According to optB86b-vdW, GaInZn₄Au₂La₂ in C222 (remark: doubtful: it includes the strain energy of another functional's geometry) has a ΔE_mix vs. I4̄m2 LaAuZn₂In and I4̄m2 LaAuZn₂Ga of -0.010 meV/atom.